Crystal, System, Functional, Remark, Result
gaseous AlCl, -, PBE0-D3(BJ), -, μ 1.59 D; highest occupied molecular orbital (HOMO) energy -7.03 eV; calculated HOMO-LUMO energy gap 5.34 eV; zero point energy 2.8 kJ/mol; entropy at 298 K and standard pressure 228 J/(mol K); harmonic wavenumber of the strongest infrared band 469 cm^-1
gaseous O3, name: ozone, ωB97M-V without VV10//ωB97X-D3(BJ), spin-contaminated, molecular dipole moment 0.57 D; isotropic static electronic polarizability 2.76 Å3
isolated system of one neutral nickel atom and one neutral xenon atom, "lowest electronic state found, positive when Xe carries the partial positive charge", scalar-relativistic r2SCAN, -, dipole moment function μ(R) at R = 2.2 Å 2.95 D; dipole moment function μ(R) at R = 2.4 Å 2.79 D; dipole moment function μ(R) at R = 2.6 Å 2.54 D; dipole moment function μ(R) at R = 2.8 Å 2.21 D
gaseous Si(OH)3(SiCl2(CH2CH2CH3)), -, ωB97X-D3(BJ), -, molecular dipole moment 1.47 D